First-principles data

| Formula | Symmetry | Case | Method | Remark | A_iso(⁴³Ca) [MHz] | Anisotropic ⁴³Ca hyperfine constant b (A∥ = a + 2b) [MHz] |
|---|---|---|---|---|---|---|
| m-ZrO₂ | - | calcium–carbon complex (Ca(Zr)–C(O)), charge -1, spin 1/2, on the O site with 3 Zr at a mean 2.09 Å, about C1 symmetry, nucleus: Ca with 6 O at 2.21 to 2.42 Å, part of the defect, 2.99 Å from the atom with the most spin | HSE06 | the isotropic part lacks core polarization | 0.65 | -0.08 |
| hexagonal GaN | - | manganese–calcium complex (Mn(Ga)–Ca(Ga)), charge +1, spin 1, about Cs symmetry, nucleus: Ca with 4 N at 2.21 to 2.29 Å, part of the defect, 3.18 Å from the atom with the most spin | PBEsol on HSE06 geometries | the isotropic part lacks core polarization | -1.55 | -0.21 |
| α-Al₂O₃ | #167 | magnesium–calcium complex (Mg(Al)–Ca(Al)), charge -1, spin 1/2, about C1 symmetry, nucleus: Ca with 6 O at 2.08 to 2.33 Å, part of the defect, 2.12 Å from the atom with the most spin | DD-PBE0 on HSE06 geometries | the isotropic part lacks core polarization | -15.4 | -4.23 |
| wurtzite AlN | P63mc | Ca on Al's site next to Ca on Al's site, charge 0, spin 1, about C1 symmetry, nucleus: Ca with 4 N at 2.18 to 2.25 Å, part of the defect, 2.21 Å from the atom with the most spin | r²SCAN on HSE06 geometries | the isotropic part lacks core polarization | -5.41 | -4.18 |
| bixbyite Y₂O₃ | - | calcium–calcium complex (Ca(Y)–Ca(Y)), charge -1, spin 1/2, on the Y site with 6 O at a mean 2.28 Å and the Y site with 6 O at a mean 2.28 Å, about C1 symmetry, nucleus: Ca with 6 O at 2.24 to 2.63 Å, part of the defect, 2.63 Å from the atom with the most spin | DD-PBE0 on HSE06 geometries | this charge is never the stable one; the isotropic part lacks core polarization | 4.02 | -1.00 |